Computed values

Crystal	Functional	Minimum adatom–Cu distance at the TS of the lowest-barrier hop [Å]	Adatom height at the transition state of the easiest hop, relative to the clean surface's outermost atom [Å]	Atoms-in-molecules (AIM) charge at the saddle point of the minimum-barrier hop [e]	abs(m_s) of the adatom from Hirshfeld partitioning, saddle point of the lowest-barrier hop [μB]
one Mn adatom on the Cu(100) surface biaxially compressed by 1.5%	r2SCAN+rVV10	2.40	1.98	0.53	4.96